* TiV5W2 in I4/mmm, point defect Ta(Ti), 1 out of 4: PBEsol DOS within ~0.4 eV of EF 1.352 states/eV per atom